According to DFT (PBEsol), Fe6CoPt (P4/mmm) ((001) plane strained biaxially by +0.5%) has a calculated band gap of 0.00 eV.
According to r2SCAN+D3(BJ), SiCl3 (C2/m) (strained +4.5% in shear between [010] and [100]) has a mean NN distance of 2.030 Å, a shortest Cl–X distance (X in the first shell) of 2.028 Å and a largest Cl–ligand distance in the first coordination shell of 2.032 Å.
According to DFT (PBEsol), ZrTiSi4 (Amm2) has a volume per atom of 15.1 Å3/atom.
According to DFT (PBEsol), TaNbSb2O10 (Pm) has a calculated minimum direct band gap of 2.019 eV.